Simulation summary

[SevenNet-l3i5 (machine-learned potential)] SnMoS2Te2 [Imm2]: E_form = -0.37 eV/atom
[r2SCAN meta-GGA] W2CSi [R-3m]: E_form = 0.14 eV/atom
[DFT (PBE)] InBi [Pm-3m] (remark: doubtful: it includes the strain energy of another functional's geometry): ΔE (vs. P4/nmm phase) = 66.77 meV/atom
[rVV10] ordered Si0.5Ge0.5 [P6_3/mmc] (remark: doubtful: it includes the strain energy of another functional's geometry): ΔE (vs. I-4m2 phase) = 7.75 meV/atom